α-GeTe (R3m)
functional: Boltzmann transport in two models of scattering (r2SCAN's bands fitted to HSE06's, with spin-orbit coupling)
two-signed Seebeck coefficient at 600 K: 48 μV/K

ZnCN2 (I-42d)
functional: r2SCAN+rVV10
density: 3.42 g/cm³
energy above competing phases: -121 meV/atom
cohesive energy: 4.91 eV/atom

monoclinic Ba<sub>4</sub>Al<sub>6</sub>O<sub>13</sub> (C2)
functional: r2SCAN
density: 4.00 g/cm³
energy above competing phases: 87 meV/atom
cohesive energy: 6.10 eV/atom

GaSb
functional: r2SCAN+rVV10
lattice thermal conductivity in its best direction at 300 K by the Boltzmann equation in r2SCAN: 37.93 W/(m K)

cubic InTe<sub>3</sub> (Im-3m), (411) surface plane
functional: r2SCAN+rVV10
surface energy: 0.3 J/m²

orthorhombic MgFeAlO<sub>4</sub> (Imma)
functional: r2SCAN+U
shear modulus: 96 GPa
Young's modulus: 247 GPa

hexagonal InAlO<sub>3</sub> (P6<sub>3</sub>/mmc), temperature: 300, grain: 20
functional: HSE06
lattice thermal conductivity along c at 300 K by the Boltzmann equation in HSE06: 24.45 W/(m K)

tetragonal BaCe<sub>2</sub>O<sub>2</sub>Te<sub>2</sub> (I4/mmm)
functional: r2SCAN
remark: the magnetic order is undecided
largest atomic moment: 0.92 μB
magnetisation: 0.13 T